DFT results

Sc3PdNi2 [P4/mmm, tetragonal] by r2SCAN+rVV10 → computed band gap 0.0 eV
TaNbCN [P21/m, monoclinic] by MS-PBEl → N(E) within ~0.4 eV of EF 0.293 states/eV per atom